Computed values

RbHSeO4 (P212121) | HSE06 | theoretical direct band gap 6.01 eV | theoretical band gap with SOC 6.01 eV
Sr₂Ru₂Ge₂C (#12) | r2SCAN | elastic modulus c11 167 GPa | elastic modulus c12 43.1 GPa | elastic modulus c13 21.0 GPa | elastic modulus c22 154 GPa | elastic modulus c23 47.0 GPa | elastic modulus c33 93.6 GPa
Mg3PdIn2 (Cmmm) | r2SCAN | Fermi-level DOS projected onto Pd 4d orbitals (per eV per Pd atom) 0.12 | Fermi-level DOS projected onto In 5s orbitals (per eV per In atom) 0.11 | Fermi-level DOS projected onto In 5p orbitals (per eV per In atom) 0.40
Au2SiBi (R-3m) | r2SCAN | real dielectric function ε1(633 nm) -25 | imaginary permittivity ε″ at 633 nm 27
Mg₂CrRh₃ (#65) | r2SCAN | average Bader volume of Mg 5.1 Å^3 | average Bader volume of Cr 10.3 Å^3 | average Bader volume of Rh 21.7 Å^3
Sc₇Sn₃C₂ (#65) | r2SCAN | DOS(EF) 0.42 per eV per atom
CaAg₂Al (#62) | r2SCAN | CIELAB lightness 85 | CIELAB red-green coordinate a* 0.00 | b* coordinate in CIELAB colour space -1 | CIE 1976 a,b chroma 1
Ba₂CoB₆O₁₂ (#148) | r²SCAN+U | local magnetic moment on Co 2.67 Bohr magnetons